Calculated properties

crystal  symmetry  case  functional  remark  result
Ta self-diffusion along the Σ3 (111)[1-10] symmetric tilt grain boundary in bcc Ta  -  -  r²SCAN  this method missed its lab check  Evf of Ta 0.54 eV
amorphous In-Zn-O with In:Zn = 5:1  -  O atom (bonded to 4 In; 2.77 Å from the defect) at interstitial H (charge -1; as H on metal; nearest metals In at 1.9 Å, In at 2.0 Å, In at 2.9 Å, In at 3.1 Å and In at 3.3 Å)  LAK on r²SCAN geometries  such values missed their lab check; a learned potential made the glass; usually not the lowest form at this charge; includes a lasting rearrangement of the glass  oxygen-17 quadrupolar coupling C_Q 2.61 MHz
amorphous In-Ga-Zn-O (In:Ga:Zn = 2:1:1)  -  Zn atom (bonded to 4 O; to 3 O without the defect; 2.40 Å from the defect) at interstitial H (charge -1; as a hydroxyl; nearest metals Zn at 2.4 Å, Zn at 2.4 Å, Ga at 2.8 Å, In at 2.9 Å and Ga at 3.0 Å)  r²SCAN  not checked against measurements; a learned potential made the glass; it may ionize in a larger cell; metals trap two of the electrons, and in HSE06 such forms are almost never as stable as charge +1; without the cell's charged background, about 0.2 eV higher per unit of positive charge; with the core hole its sign may differ  Zn 1s BE shift (initial state only) vs. mean Zn BE of the defect-free film -0.33 eV; Zn 1s BE shift (initial state only, same atom, defective minus pristine) -0.79 eV
anatase TiO₂:H (I41/amd) with H_O on 3.12% of O sites, 1.8×10²¹ cm⁻³  -  non-SOC calculation, ordered array of neutral impurities, host at its undoped r2SCAN lattice constants  r²SCAN  not checked against measurements  number of delocalised electrons contributed per dopant 1
Cr at the coincidence interface of Rh(111) with O-terminated α-quartz SiO2(0001)  -  most stable interstitial site, one solute atom per 0.81 nm², matched at 13:4 surface cells, rotated by 13.9°, SiO2 strained by -1.5% and -1.5%  r²SCAN  not checked against measurements; an idealized interface, with no sites tried inside the SiO2  solute segregation energy, referenced to a substitutional site in bulk Rh (negative values favour segregation) -0.97 eV
H transfer from adsorbed Cp to the Al/Ru-terminated RuAl(110) surface to form cyclo[CCHCHCHCH]* and H*  -  -  optB88-vdW//rev-vdW-DF2  the same calculation in rev-vdW-DF2 missed its lab check  Ea from the adsorbed reactant 0.61 eV
free-standing slab model of the anatase (I41/amd) TiO₂ (101) surface containing 6 cation layers  -  2×1 in-plane supercell, bare slab, 1 La replacing Ti plus 1 F replacing O in a 39 Å² cell, dopants in the topmost cation layer  one-shot HSE06 on r²SCAN+rVV10 orbitals and geometries  the same calculation in r2SCAN+rVV10 missed its lab check  energy change on moving La from the middle of the film to the given site (negative if favorable) -1.673 eV per La
(0001)-oriented crystalline SiO₂ (α-quartz) with 9.7 geminal surface hydroxyls per nm²  -  Si atom (in SiH3; bonded to 3 H, and to O of the surface) of the adsorbed product of the step O-H* + SiH3(NiPr2) → O-SiH3* + HNiPr2, areal coverage of 0.70 per square nanometer  r²SCAN+rVV10  the product may have lower forms  bond distance R(Si–H) 1.48 Å; length of the Si-O bond to the substrate 1.66 Å; vertical distance above the highest heavy atom of the adsorbate-free surface 1.6 Å
cubic W  Pm-3n  A15 crystal, shear plane (001), shear direction [010], cell otherwise free to relax  r²SCAN  -  strain normal to the shear plane at 1.4% shear strain 0.0 %; strain normal to the shear plane at 3.5% shear strain 0.0 %; strain normal to the shear plane at 7% shear strain 0.1 %; strain normal to the shear plane at 10.5% shear strain 0.2 %; strain normal to the shear plane at 14% shear strain 0.4 %; strain normal to the shear plane at 17.5% shear strain 0.6 %
gaseous ZnEt(vinyl)  -  name: ethyl(vinyl)zinc  binary-encounter-Bethe (BEB) theory on G0W0 levels//ωB97X-D3(BJ)  not checked against measurements  electron-impact total ionization cross section (TICS) at 10 eV 0.119 Å²; electron-impact total ionization cross section (TICS) at 12 eV 0.804 Å²; electron-impact total ionization cross section (TICS) at 15 eV 2.38 Å²; electron-impact total ionization cross section (TICS) at 20 eV 5.48 Å²; electron-impact total ionization cross section (TICS) at 30 eV 9.96 Å²; electron-impact total ionization cross section (TICS) at 50 eV 13.6 Å²
wurtzite GaN  P63mc  interstitial Pt, charge +1, spin 1/2, about C1 symmetry, nucleus: Ga with 4 N at 1.89 to 2.05 Å and 1 Pt at 2.48 Å, 2.48 Å from the atom with the most spin  r²SCAN on HSE06 geometries  the isotropic part lacks core polarization; in a test radical the isotropic part was over 25% off the all-electron value  gallium-69 contact hyperfine constant -95.3 MHz; Ga-69 dipolar hyperfine constant A_dip (A∥ = A_iso + 2A_dip) -2.73 MHz
HfO2  Pca21  F on O's site next to N on O's site, charge -1, spin 1/2, on the O site with 3 Hf at a mean 2.10 Å and the O site with 4 Hf at a mean 2.18 Å, about C1 symmetry, nucleus: Hf with 6 O at 2.07 to 2.42 Å and 1 F at 2.15 Å, with the most spin  HSE06  hardly checked against measurements for such a metal; this charge is never the stable one; the electron may be partly the host's own; the orbital term is left out, and may be large; the isotropic part lacks core polarization  smallest-magnitude principal value of the ¹⁷⁷Hf hyperfine tensor 3.38 MHz; principal component of A(¹⁷⁷Hf) with the second-largest magnitude -11.5 MHz; principal component of A(¹⁷⁷Hf) with the largest absolute value -21.0 MHz
In at the bcc Mo Σ11 (113)[1-10] symmetric tilt boundary  -  solute concentration at the boundary of 1 atom/0.99 nm²  RPBE  only its sign in r2SCAN was checked against measurements  Rice-Wang ΔW_sep per solute, most favorable free-surface site on either side of the fracture (< 0 embrittling) -1.08 eV
a-SiBCN (8 at.% H, Si₂₈B₂₄N₅₄C₈H₁₀ supercell)  -  reaction B-C + CH3OH → B-OCH3 + H-C of one molecule with one B-C bond, for a representative 1.6 Å bond between the B under attack (bound to 2 N, 1 C) and the leaving-group C (bound to 4 B, at 108°, 118° and 119° to the bond)  PBE0-D3(BJ) on r²SCAN+rVV10 geometries  the same calculation in r2SCAN+rVV10 missed its lab check on reaction energies; the glass is a bond-switching model; this glass's gap and easiest reactions may be those of defects  net reaction energy E_rxn (reference: molecule in vacuum and empty glass matrix, negative values favorable) 0.58 eV
tungsten-doped rutile GeO₂ (P42/mnm), 4.17% Ge-site substitution, 1.5×10²¹ cm⁻³  -  q = 0 dopants in a periodic supercell, undoped-host r2SCAN lattice parameters, site symmetry D2h, scalar-relativistic  r²SCAN  not checked against measurements; another form is close in energy, and other methods may prefer it; dopant states pin the Fermi level, so the carrier count is an estimate  mean energy of the second-lowest minority-spin tungsten d level in the conduction band above the valence band maximum 4.53 eV; E_bottom of the second-lowest minority-spin W d level in the CB measured from the VBM 4.37 eV; top of the second-lowest minority-channel W d-like state in the conduction band above the VB edge 4.76 eV; occupation of the second-lowest resonant W d level in the conduction band, spin-minority channel 0.0 %; share of the second-lowest minority-spin W d level in the conduction band residing on W 66 %
monoclinic ZrO₂  P2₁/c  Y substituting for Zr paired with Ta substituting for Zr, charge +1, spin 1/2, about C1 symmetry, nucleus: Zr with 7 O at 2.03 to 2.34 Å, 2.17 Å from the atom with the most spin  HSE06  -  e²qQ/h (⁹¹Zr) 24.5 MHz; quadrupole asymmetry parameter 0.85; atomic spin population (Voronoi partitioning) -0.015 electrons; l = 0 projected spin population in the atom's PAW sphere -0.002 electrons; Np↑ − Np↓ in the atom's PAW sphere -0.001 electrons; d-orbital spin population in the atom's PAW sphere -0.011 electrons
the aqueous oxidation of the Ge-Si bond of GeH(OH)2-SiH3 (a cluster model of SiGe) by H2O2 with HF  -  3 further explicit waters, etchant at 1 mol/L, its parts already together, multistep oxidation  PBE0-D3(BJ)/SMD//B3LYP-D4  this method missed its lab check; no saddle was found, so a constrained structure stands in for it  relative free energy of TS2 at 25 °C (Si-O bond formation, separated reactants taken as zero) 22.4 kJ mol⁻¹; Gibbs free energy of the fourth transition state (Si-F bond cleavage) relative to the separated reactants at 25 °C 42.2 kJ mol⁻¹
gas-phase reaction MoOCl4 + Si(OH)3(Si(OH)3) → MoO(Si(OH)3)Cl3 + SiCl(OH)3  -  second reactant: a molecular model of an oxygen vacancy, which is an Si-Si bond; surface modeled: silica  CCSD(T)//ωB97X-D3(BJ)  not checked against measurements; a species has a lower, rearranged form  enthalpy of reaction at 298 K -99.1 kJ mol⁻¹
the aqueous cleavage of the Si-O bond of SiF3-OSiH3 (a cluster model of SiO2) by HF2⁻  -  1 further explicit water, etchant at 1 mol/L, associative path  ωB97M-V/SMD//B3LYP-D4  this method missed its lab check; the change with temperature is unreliable; with so few waters the barrier may be far off  ΔG‡ at 80 °C (maximum rise in G from the reactants or any prior minimum) 36.4 kJ mol⁻¹; log10 k (Eyring, per bond, k in s⁻¹, 80 °C, 1 M etchant) 7.5
pristine Rh(111)  -  Al atom (in C2H6Al; bonded to 2 C, and to 3 Rh of the surface) of the adsorbed product of the step AlMe3 → AlMe2* + Me*, areal coverage of 1.01 per square nanometer  r²SCAN+rVV10  the product may have lower forms  smallest bond length d(Al–C) 1.95 Å; longest Al–C bond length 2.29 Å; minimum Al–Rh bond distance to the substrate 2.40 Å; distance from Al to the farthest surface Rh atom bonded to it 2.48 Å; vertical distance above the highest heavy atom of the adsorbate-free surface 2.0 Å
SiH₂Cl₂(a) → SiHCl₂(a) + H(a) on Si-terminated TaSi₂(10-12) predosed to a coverage of 7.9 Br atoms/nm²  -  slab cell with a surface area of 1.53 nm²  harmonic transition-state theory on optB88-vdW//rev-vdW-DF2  the same calculation in rev-vdW-DF2 missed its lab check on clean surfaces' barriers; the layer has a lower arrangement that the search missed; the surface itself rearranges; the layer rearranges into a higher form than its reference, and a lower one may exist; may include a further rebuilding of the surface; the barrier may be far too high, as the top wasn't joined to the reactant; no saddle, as the path falls straight to the products  log10 of the reactive sticking coefficient at 300 °C, neglecting site blocking by the layer -17.1
reaction Si3H8* + Cl* → SiH3SiH2SiH2* + HCl* on Si-terminated IrSi(011) (axes b < a < c) precovered with 7.6 Cl per nm²  -  slab cell with a surface area of 1.57 nm²  r²SCAN+rVV10//rev-vdW-DF2  the same calculation in rev-vdW-DF2 missed its lab check on clean surfaces' barriers; the layer rearranges into a higher form than its reference, and a lower one may exist  reaction barrier referenced to the separately adsorbed reactants 1.42 eV
amorphous Al₂O₃ with fluorine, reconstructed  -  one impact of a neutral 15 eV Ar atom, perpendicular incidence, impact site 0.1 Å from the centre of the largest hollow among the top atoms, path missing Al (1.4 Å below the top) by 0.39 Å and O (0.9 Å below the top) by 1.55 Å, slab temperature 0 K, depth origin at the host's highest atom, increasing downward  r²SCAN molecular dynamics  one trajectory, not a mean; a learned potential made the glass  nearest-neighbor distance dNN of the projectile at 1.3 fs 3.72 Å; nearest-neighbor distance dNN of the projectile at 8.9 fs 3.14 Å; nearest-neighbor distance dNN of the projectile at 16.6 fs 2.58 Å; nearest-neighbor distance dNN of the projectile at 24.5 fs 1.95 Å; nearest-neighbor distance dNN of the projectile at 32.4 fs 1.63 Å; nearest-neighbor distance dNN of the projectile at 44.8 fs 2.12 Å
amorphous In-Ga-Zn-O (In:Ga:Zn = 1:4:1)  -  O atom (neighbours Ga at 1.81 Å (which has 4 O), Ga at 1.92 Å (6 O), Ga at 1.94 Å (5 O)), quenched structure 4, no defects, broadening of 1 eV, energy axis shifted so the ZnO peak matches experiment  LAK with a full core hole on r²SCAN geometries  not checked against measurements; a learned potential made the glass  O K-edge absorption cross section at the 1st of 2 peaks 1.47 Mb; oxygen K-edge photoabsorption cross section at peak 2 of 2 0.62 Mb
Zn_3 on bare Ge(100)-p(2×2) featuring buckled surface dimers, no passivation  -  most stable cluster geometry obtained, surface reaction not included  PBEsol  the same calculation in r2SCAN+rVV10 missed its lab check; may include a change of the surface itself  energy per atom to break the cluster up completely into isolated adatoms on the surface 0.26 eV; detachment energy of one atom to an isolated adatom 0.42 eV; energy per metal atom referenced to the bulk phase of the metal 0.25 eV; binding energy per atom relative to free atoms (positive = bound) 1.33 eV
Si0.5Ge0.5(100)-(2×1), with one F on each dimer atom  -  etch step (*Si)2SiF2 + F(g) → (*Si)SiF3 + *Si• (F• breaking the Si-Si back bond; once the site has reacted with 1 F2), at a site where one Si atom starts bonded to F at 1.59, F at 1.59, Si at 2.34, Si at 2.35 Å, 1.22 nm² cell  r²SCAN+rVV10  this method missed its lab check on barriers; no saddle was found; one random arrangement of the alloy; semilocal DFT tends to lower or remove radicals' barriers  ETS − EIS 0.00 eV
Cr/1T-HfS₂ monolayer (single adatom)  -  -  r²SCAN+rVV10  may depend on the cell and k-mesh  nearest-neighbour distance to S at the preferred adsorption site 2.33 Å; adatom height at the lowest-energy site, relative to the outermost atom of the clean surface 0.92 Å; Bader charge at the most stable site 0.97 e; abs(ms) of the adatom from Hirshfeld partitioning, lowest-energy adsorption site 4.01 μ_B
amorphous In-Ga-Zn-O (In:Ga:Zn = 10:1:1)  -  O atom (neighbours Ga at 1.84 Å (which has 4 O), In at 2.05 Å (6 O), In at 2.10 Å (5 O); 3.77 Å from the defect) at interstitial H (charge -1; as H on metal; nearest metals Zn at 1.9 Å, Ga at 2.0 Å, In at 2.1 Å, In at 3.1 Å and In at 3.1 Å)  r²SCAN  not checked against measurements; a learned potential made the glass; usually not the lowest form at this charge; without the cell's charged background, about 0.2 eV higher per unit of positive charge; with the core hole its sign may differ  O 1s BE shift (initial state only) vs. mean O BE of the defect-free film -0.30 eV; O 1s BE shift (initial state only, same atom, defective minus pristine) -0.59 eV
amorphous In-Ga-Zn-O (In:Ga:Zn = 3:2:1)  -  In atom (bonded to 6 O; 3.95 Å from the defect) at an O vacancy holding one H (charge +1; as H on metal; the missing O was bonded to 1 In, 1 Ga and 1 Zn; nearest metals Ga at 1.8 Å, Zn at 1.9 Å, In at 2.3 Å, Ga at 3.2 Å and Ga at 3.5 Å)  LAK on r²SCAN geometries  such values missed their lab check, which had only other elements; a learned potential made the glass  C_Q(¹¹⁵In) -159 MHz
gaseous CH2C≡CH  -  name: propargyl radical  binary-encounter-Bethe (BEB) theory on G0W0 levels//ωB97X-D3(BJ)  this method missed its lab check  maximum total EI cross section 7.12 Å²
Si(110):H (1 H per top Si)  -  etch step (*Si)(*SiH)2SiH + Br2(g) → (*SiH)2SiHBr + *SiBr (Br2 breaking the Si-Si back bond), A_cell = 1.25 nm²  rev-vdW-DF2//r²SCAN+rVV10  not checked against measurements  ΔE_rxn from isolated reactants to product -1.49 eV
the reactant complex of the gas-phase protolysis Mo(OH)3Cl2 + H2O → Mo(OH)4Cl + HCl  -  doublet  ωB97M-V//ωB97X-D3(BJ)  not checked against measurements  ΔH(298 K) relative to separated reactants -54.1 kJ mol⁻¹